{"compound": "thallium cobalt manganese oxide (TlCoMn3O8)", "space_group": "No. 166", "method": "r2SCAN+rVV10", "bulk modulus [GPa]": 65}
{"compound": "intermetallic CrRh", "space_group": "No. 51", "method": "r²SCAN", "bulk modulus [GPa]": 177}
{"compound": "protactinium nickel silicide (PaNiSi)", "space_group": "No. 164", "method": "r²SCAN", "bulk modulus [GPa]": 156}
{"compound": "intermetallic HfNbCr4", "space_group": "No. 216", "method": "r²SCAN", "bulk modulus [GPa]": 223}
{"compound": "potassium cobalt arsenide (KCo2As2)", "space_group": "No. 139", "method": "r²SCAN", "bulk modulus [GPa]": 54}
{"compound": "intermetallic LuIn", "space_group": "No. 123", "method": "r²SCAN", "bulk modulus [GPa]": 66}
{"compound": "sodium cerium fluoride (Na2CeF6)", "space_group": "No. 150", "method": "r²SCAN", "bulk modulus [GPa]": 58}
{"compound": "lanthanum cobalt beryllium silicide (LaCoBeSi2)", "space_group": "No. 119", "method": "r²SCAN", "bulk modulus [GPa]": 111}
{"compound": "Mg4SiN4", "space_group": "P-43m", "method": "r²SCAN", "bulk modulus [GPa]": 146}
{"compound": "cesium calcium osmium hydride (Cs2CaOsH6)", "space_group": "No. 225", "method": "r²SCAN", "bulk modulus [GPa]": 42}
{"compound": "intermetallic Cs2Rb3AgAu4", "space_group": "No. 166", "method": "r2SCAN+rVV10", "bulk modulus [GPa]": 17}
{"compound": "chromium rhodium telluride (CrRh2Te4)", "space_group": "No. 12", "method": "r²SCAN", "bulk modulus [GPa]": 64}